Calculated properties

CH3CH2C(C)O_ads on ruthenium (10-15) / rev-vdW-DF2 / smallest bond length between C of the adsorbate and Ru of the surface 1.99 Å / smallest bond length between O of the adsorbate and Ru of the surface 2.14 Å / d_max(C-C) within the adsorbate 1.52 Å / C-O bond length of the adsorbed species 1.35 Å